Calculated properties

VCrBa2SO5 (space group I4mm) / WC (remark: not the ground state) / largest on-site spin moment 2.592 Bohr magnetons
MnRb2CsO4 (space group I-4) / HSE06 / largest on-site spin moment 1.659 Bohr magnetons
CoK2F2Br2 (space group C2/m) / r2SCAN / largest on-site spin moment 2.557 Bohr magnetons
AlCr3 (space group Fm-3m) / HSE06 (remark: doubtful) / largest on-site spin moment 3.315 Bohr magnetons
chromium nitride (CrN) (space group P63mc), lattice parameters set to MoN values / r2SCAN (remark: doubtful) / largest on-site spin moment 2.692 Bohr magnetons; vs measured: unstrained CrN (orthorhombic, Pnma): ordered moment = 2.4 μB (for Cr)
FeCoO3 (space group R3c) / WC / largest on-site spin moment 3.347 Bohr magnetons
R-phase bismuth ferrite, (0001)-plane biaxial strain: -3%, cell clamped out of plane / LAK / largest on-site spin moment 4.000 Bohr magnetons; vs measured: unstrained BiFeO3 (R3c): ordered moment = 3.8 μB (for Fe, approximate)
Mn2GeS4 (space group I-42m), lattice parameters set to Mn2GeSe4 values / PBEsol / largest on-site spin moment 3.988 Bohr magnetons; vs measured: unstrained Mn2GeS4 (orthorhombic, Pnma): ordered moment = 4.7 μB (for Mn, 4.2 K)